* tetragonal TiWCu (P4/nmm, tetragonal): PBEsol B_0 197 GPa
* zinc-blende ZnSe (F-43m), +3% uniaxial strain along [111]: PET-MAD-S 1.6 (machine-learned potential) isotropic average of the lattice thermal conductivity tensor at 300 K 19.28 W/(m K), in-plane (⊥ c) lattice thermal conductivity at 300 K 19.27 W/(m K), κ_ph ∥ c at 300 K 19.28 W/(m K), average lattice thermal conductivity of the isotopically pure crystal at 300 K 20.57 W/(m K) [experimental value: unstrained ZnSe (F-43m): thermal conductivity 18 W/(m K) (300 K, CVD material), thermal conductivity 18 W/(m K) (polycrystal, CVD)]
* trigonal ordered MoS0.25Te1.75 (P3m1, trigonal): PET-MAD-S 1.6 (machine-learned potential) (remark: doubtful: it includes the strain energy of another functional's geometry) formation enthalpy -0.36 eV per atom
* orthorhombic Al4P2AsSb (Pmm2, orthorhombic), P = 0.5 GPa: PBE0-1/3 computed E_g^dir 2.461 eV
* trigonal ordered Ge0.75Sn0.25 (P3m1, trigonal): HSE06 (remark: doubtful: it includes the strain energy of another functional's geometry) formation enthalpy 0.10 eV per atom
* tetragonal BeSe (beryllium selenide) (P4_2/mnm, tetragonal), uniaxial strain ∥ [001]: +2%: SCAN computed VBM–CBM gap 3.32 eV [experimental value: unstrained BeSe (adamantine, F-43m): band gap 4.3 eV (300 K)]
* tetragonal Y3Zn2Al (P4/mmm, tetragonal): HSE06 lowest optical-branch frequency at the BZ center (negative for an imaginary mode) 91.26 cm⁻¹
* cubic ordered Ba0.75Sr0.25Mg (Im-3m, cubic): PET-OMAD-S (machine-learned potential) formation enthalpy -0.04 eV per atom
* hexagonal TiRh2 (P6_3/mmc, hexagonal): LDA computed VBM–CBM gap 0.00 eV
* trigonal WZrS2Se2 (P3m1, trigonal): r2SCAN+D3(BJ) crystal density 6.438 g/cc, nearest-neighbor distance averaged over all atoms 2.530 Å, lattice parameter a 3.419 Å, cell parameter along the c axis 12.67 Å, ⟨d_NN⟩ (Zr site, 6-fold coordination) 2.590 Å
* rhombohedral NaCdTeI (R3m, rhombohedral): r2SCAN atomic volume 32.2 Å³ per atom
* monoclinic ordered GaSb0.25As0.75 (Cm, monoclinic): MACE-MPA-0 (machine-learned potential) atomic volume 25.2 Å³ per atom